Simulation summary

orthorhombic CoTa (010) surface (Cmcm, No. 63), film 12.4 angstroms in thickness | r²SCAN | theoretical Eg: 0.00 eV
Ti2Nb (I4/mmm), (001) surface, 4.4 Å film | GGA-PBEsol | near-Fermi-level density of states (DOS, window half-width ≈ 0.2 eV): 1.964 states/eV per atom
O1-NiO2 (P-3m1) | vdW-DF-cx | theoretical widest gap in the density of states around EF: 0.752 eV | theoretical energy gap between occupied and unoccupied states: 0.752 eV
MgPtPd4 (Cmmm), (010) surface, 11.6 Å film | PBEsol+DMFT | max. long-lived d moment (PM state): 0.077 Bohr magnetons | maximum equal-time d-shell moment: 0.652 Bohr magnetons | quasiparticle mass enhancement factor m*/mb: 1.079